1. Co4CuNi (space group #174): r²SCAN V/N 10.8 Å^3/atom
2. Ca2Cu2O2S2Zn (space group #139), +1.5% biaxial strain in the (100) plane: MS1 computed band-gap energy 0.85 eV
3. BiFSrZn (space group #129): rev-vdW-DF2 (remark: doubtful: it includes the strain energy of another functional's geometry) formation energy from the elements -1.69 eV/atom
4. GaSe (space group Fm-3m): SCAN+rVV10 density of states within about 0.2 eV of the Fermi energy 0.406 states/eV per atom, ⟨vF⟩ 9.883 10⁵ m/s
5. Au2Sn2Te3 (space group #14), on the lattice of Ag2Sn2Te3: GGA-PBEsol ⟨dNN⟩ 2.763 Å, ⟨d⟩ from the Au site to its 7 NNs 3.140 Å
6. BiTi2VZr4 (space group #38): GGA-PBEsol Debye temperature (elastic) 263.6 K
7. Ti5Mo (space group P-3m1), on the lattice of V5Mo: MACE-MPA-0 (machine-learned potential) Voigt–Reuss–Hill shear modulus 34.96 GPa, Young's modulus E in the Hill approximation 100.4 GPa, elastic stiffness constant C11 308.3 GPa, elastic stiffness constant C12 244.0 GPa, elastic stiffness constant C13 236.6 GPa, elastic stiffness constant C33 324.3 GPa
8. Nb3Au (space group Pm-3n), -3.6% biaxial strain in the (001) plane: r²SCAN density of states within about 0.2 eV of the Fermi energy 1.264 states/eV per atom, energy relative to the unstrained structure 62.77 meV per atom, average in-plane stress (σxx + σyy)/2 (tensile > 0) -16.61 GPa
9. Ga3Al2P2Sb3 (space group I-4m2): GGA-PBEsol computed direct band gap 0.194 eV
10. Ta2Ru4CoNi (space group P4/mmm), -3% uniaxial strain along [001], other dimensions held: HSE06 computed band-gap energy 0.00 eV
11. Mg2TiSiN4 (space group Pmn21), +1% biaxial strain in the (001) plane: GGA-PBEsol energy relative to the unstrained structure 1.816 meV per atom, average in-plane stress (σxx + σyy)/2 (tensile > 0) 2.591 GPa
12. CoCsS2 (space group #160), on the lattice of CsIrS2: MACE-MPA-0 (machine-learned potential) Voigt–Reuss–Hill shear modulus 26.14 GPa, Young's modulus E in the Hill approximation 63.34 GPa, elastic stiffness constant C11 71.94 GPa, elastic stiffness constant C12 20.38 GPa, elastic stiffness constant C13 11.77 GPa, elastic stiffness constant C33 99.13 GPa
13. Ba5Hg (space group #12): AM05 density of states within about 0.2 eV of the Fermi energy 1.305 states/eV per atom
14. BeTe (space group F-43m): LDA computed band-gap energy 1.78 eV; vs expt.: band gap = 2.8 eV
15. In4AsPSb2 (space group I-4): HSE06 computed direct band gap 0.487 eV
16. CuHfSc2 (space group #123): GGA-PBEsol density of states within about 0.2 eV of the Fermi energy 1.050 states/eV per atom, Voigt–Reuss–Hill shear modulus 43.96 GPa, Young's modulus E in the Hill approximation 112.9 GPa, elastic stiffness constant C11 155.4 GPa, elastic stiffness constant C12 43.25 GPa, elastic stiffness constant C13 67.34 GPa